Calculated properties

CaYGe3 in Pmmn by r2SCAN -> theoretical density 5.10 g/cm3, ΔE vs. competing phases 59 meV atom⁻¹, atomization energy per atom 4.24 eV atom⁻¹, N(E_F) 0.26 per eV per atom
Fe8Ga in I4/mmm by r2SCAN -> theoretical density 7.97 g/cm3, ΔE vs. competing phases 18 meV atom⁻¹, atomization energy per atom 4.50 eV atom⁻¹, N(E_F) 0.54 per eV per atom
Ru3Nb5O16 in Cmm2 by r2SCAN -> theoretical density 6.23 g/cm3, ΔE vs. competing phases 45 meV atom⁻¹, atomization energy per atom 6.34 eV atom⁻¹, N(E_F) 0.06 per eV per atom
Sc2AlSb3O12 in P21/c by r²SCAN+rVV10 -> theoretical density 5.54 g/cm3, ΔE vs. competing phases 20 meV atom⁻¹, atomization energy per atom 5.57 eV atom⁻¹
ZnAlSbTe in Pmn21 by r²SCAN+rVV10 -> theoretical density 4.95 g/cm3, ΔE vs. competing phases 9 meV atom⁻¹, atomization energy per atom 3.06 eV atom⁻¹
NbRuSb half-Heusler by r²SCAN+rVV10 -> theoretical density 9.04 g/cm3, ΔE vs. competing phases -201 meV atom⁻¹, atomization energy per atom 5.94 eV atom⁻¹
NiSnF8 in C2/m by r²SCAN+rVV10 -> theoretical density 4.62 g/cm3, ΔE vs. competing phases 44 meV atom⁻¹, atomization energy per atom 3.64 eV atom⁻¹
Sr11Ge4N6 in P4/nbm by r2SCAN -> theoretical density 4.48 g/cm3, ΔE vs. competing phases 8 meV atom⁻¹, atomization energy per atom 3.80 eV atom⁻¹
MgTiN2 in P4/mmm by r2SCAN -> theoretical density 4.34 g/cm3, ΔE vs. competing phases 139 meV atom⁻¹, atomization energy per atom 5.42 eV atom⁻¹, N(E_F) 0.10 per eV per atom
SiSe2 in P42/nmc by r2SCAN -> theoretical density 4.01 g/cm3, ΔE vs. competing phases 73 meV atom⁻¹, atomization energy per atom 3.69 eV atom⁻¹ [expt.: SiSe2 (Ibam): density = 3.65 g/cm³; SiSe2 (phase not stated): cohesive energy = 3.61 eV per atom (heats of formation)]
Ag11CuV12F72 in P2/m by r2SCAN -> theoretical density 3.76 g/cm3, ΔE vs. competing phases 15 meV atom⁻¹, atomization energy per atom 4.16 eV atom⁻¹
Nd2Hf2O7 pyrochlore by r2SCAN -> theoretical density 8.30 g/cm3, ΔE vs. competing phases -67 meV atom⁻¹ [expt.: density = 8.38 g/cm³]
Bi3SbS6 in Pmc21 by r²SCAN+rVV10 -> theoretical density 6.24 g/cm3, ΔE vs. competing phases 5 meV atom⁻¹, atomization energy per atom 3.30 eV atom⁻¹
Ta4FeRu2 in I4/mmm by r2SCAN -> theoretical density 14.66 g/cm3, ΔE vs. competing phases 170 meV atom⁻¹, atomization energy per atom 7.15 eV atom⁻¹, N(E_F) 0.78 per eV per atom
Na2Pd2In in Immm by r²SCAN+rVV10 -> theoretical density 5.82 g/cm3, ΔE vs. competing phases 107 meV atom⁻¹, atomization energy per atom 3.00 eV atom⁻¹, N(E_F) 0.30 per eV per atom
LiTbSe2 in R-3m by r2SCAN -> theoretical density 5.76 g/cm3, ΔE vs. competing phases -50 meV atom⁻¹